Calculated properties

ZnF2(110) carrying one additional ZnF2 formula unit, added Zn atom (originally bonded to 5 F) carrying 1 acac (the surface has 1 F fewer), surface area of 1.65 nm² per cell by r2SCAN+rVV10 → Bader partial charge on the zinc atom 1.47 e, Q_Bader(ligands, total) -0.62 e, outward atomic displacement of Zn 0.30 angstrom, shortest Zn–surface bond length 1.94 angstrom, Nb(Zn–surface), remaining 3
wurtzite ZnO (P63mc), vacancy of O, net spin 0 μB at charge +2 and 1 μB at charge +1 by DFT (r2SCAN) (remark: one charge is never the lowest (negative U)) → generalised configuration coordinate offset ΔQ between the +2 and +1 charge states 6.65 amu^½ Å, largest atomic displacement between the +2 and +1 charge states 0.40 angstrom
NiSi (MnP-type), (101) twin boundary, P on Ni site, one impurity atom per 1.01 nm² by DFT (PBEsol) (remark: not checked against measurements; the solute relaxes over 1 Å off that site) → minimum segregation energy over all sites, relative to a substitutional site in bulk NiSi (negative if bound) -1.94 eV
splitting of adsorbed O2 into 2 adsorbed oxygen atoms on the rhodium (111) surface carrying 6.0 CO species per square nanometer, in-plane cell area 1.01 nm² by r2SCAN+rVV10//rev-vdW-DF2 (remark: the same calculation in rev-vdW-DF2 missed its lab check on clean surfaces' barriers; the slab's lower magnetic state isn't used) → activation energy (Ea) relative to the adsorbed reactant state 0.24 eV, Ea of the reverse step, with the products adsorbed apart as the reference 2.67 eV, transition-state destabilization relative to the clean surface, both energies referenced to the gas (positive = less stable) 0.31 eV
ZrSiO4 (I41/amd), interstitial W by r2SCAN with HSE06 band edges (remark: a lower state may be missing) → upper limit of the stable charge-state range 6 e
CH2CHCH(a) → CHCHCH(a) + H(a) on the Si-terminated (111) face of CoSi2 by RPBE//rev-vdW-DF2 → activation energy (Ea) relative to the adsorbed reactant state 0.56 eV
amorphous multicomponent oxide with In, Ga and Zn cations in a mole ratio of 2:1:2, Zn atom (bonded to 5 O; 3.87 Å from the defect) at interstitial H (charge +1; as a hydroxyl; nearest metals Ga at 2.4 Å, In at 2.4 Å, In at 2.7 Å, Zn at 2.8 Å and Zn at 3.0 Å) by DFT (r2SCAN) (remark: such values missed their lab check; a learned potential made the glass) → electric quadrupole interaction constant C_Q(⁶⁷Zn) -7.3 MHz, ηQ 0.35
dissociation of BBrI2 into BI2 and Br in the gas phase by CCSD(T)//ωB97X-D3(BJ) (remark: not checked against measurements) → BDE at 0 K 4.09 eV